When bulk CdS (hexagonal (greenockite)) is measured, the band gap is 2.42 eV (direct).
Q: What does vdW-DF-cx give for the (11-20) surface of hexagonal cadmium(II) sulfide (CdS) (P63/mmc) (slab thickness = 15.3 Å)?
A: The computed bandgap energy is 0.97 eV.